DFT results

1. RuCuGa2 intermetallic (space group P4/mmm): LDA (VWN) density of states N(E) averaged over approximately EF ± 0.2 eV 0.309 states/eV per atom, ⟨vF⟩ 6.326 10⁵ m/s
2. LaRhSn2 (space group Cmcm), (001) surface, 6.9 Å film: rev-vdW-DF2 density of states N(E) averaged over approximately EF ± 0.2 eV 0.761 states/eV per atom
3. Hf2Ir intermetallic (space group I4/mmm), (100) surface, 8.1 Å film: LDA density of states N(E) averaged over approximately EF ± 0.2 eV 1.115 states/eV per atom
4. MnCo4Al5 intermetallic (space group P4/mmm), (110) surface, 8.0 Å film: optPBE-vdW density of states N(E) averaged over approximately EF ± 0.2 eV 0.660 states/eV per atom, spin polarisation of the electronic states near the Fermi level -4.27 %, highest spin moment of any atom 2.745 μB
5. Ag2SbS3 (010) (space group Imm2), 11.8 Å film: LDA (remark: doubtful: the cell's symmetry or starting geometry may have kept it from a lower structure) density of states N(E) averaged over approximately EF ± 0.2 eV 0.281 states/eV per atom
6. Sc2TiAs3 (scandium titanium arsenide) (space group I4/mmm): WC density of states N(E) averaged over approximately EF ± 0.2 eV 0.439 states/eV per atom
7. Co2PtNi3 (space group Amm2), (010) surface, 3.9 Å film: r²SCAN density of states N(E) averaged over approximately EF ± 0.2 eV 0.888 states/eV per atom, spin polarisation of the electronic states near the Fermi level -64.59 %, highest spin moment of any atom 2.207 μB
8. Mg3Ru2PtSn3 intermetallic (space group P-62m): r2SCAN+SOC (remark: doubtful) density of states N(E) averaged over approximately EF ± 0.2 eV 0.454 states/eV per atom
9. MgZr3 (space group Pmmn), (100) surface, 10.3 Å film: r2SCAN+SOC density of states N(E) averaged over approximately EF ± 0.2 eV 1.057 states/eV per atom
10. CaZn2GaSi (calcium zinc gallium silicide) (space group I-4m2), (100) surface, 8.0 Å film: HSEsol (remark: doubtful) density of states N(E) averaged over approximately EF ± 0.2 eV 0.242 states/eV per atom
11. PtAu3 intermetallic, (11-20) slab, about 7 Å thick ({110} on the underlying cubic axes), with Pd for the outermost Au: GGA-PBEsol density of states N(E) averaged over approximately EF ± 0.2 eV 1.054 states/eV per atom
12. HfPtNiIn (space group F-43m), (110) surface, 9.0 Å film: HISS+SOC density of states N(E) averaged over approximately EF ± 0.2 eV 0.419 states/eV per atom
13. YPt5Al2 intermetallic (space group I4/mmm): HISS density of states N(E) averaged over approximately EF ± 0.2 eV 0.155 states/eV per atom
14. CaSn4Se6, (100) film, about 9 Å thick (on the ordered crystal's own axes), with S for the outermost Se: HSE06 density of states N(E) averaged over approximately EF ± 0.2 eV 0.373 states/eV per atom
15. BaNiCu2 intermetallic (space group R-3m), (11-20) surface, 6.2 Å film: GGA-PBEsol density of states N(E) averaged over approximately EF ± 0.2 eV 0.707 states/eV per atom
16. Ba2Zn2Al intermetallic (space group C2/m), (010) surface, 7.4 Å film: r²SCAN (remark: doubtful) density of states N(E) averaged over approximately EF ± 0.2 eV 0.656 states/eV per atom